Computed values

Formula & Symmetry & System & Method & Remark & Solution energy at the solubility limit [eV] & Misfit volume ΔV [Å³ per solute atom] \\
\hline
NiAs-type palladium monotelluride & - & isolated In impurity & DFT-r2SCAN & it replaces Te & -0.06 & -3.6 \\
Mn3Al10 & P63/mmc, No. 194 & isolated Sn impurity & DFT-r2SCAN & it replaces Al & 0.79 & 7.7 \\
vanadium hemicarbide & P-3m1, No. 164 & isolated P impurity & DFT-r2SCAN & it replaces C & 2.89 & 8.8 \\
Hf5Ge3 & P63/mcm, No. 193 & isolated Sb impurity & DFT-r2SCAN & it replaces Ge & 0.34 & 7.3 \\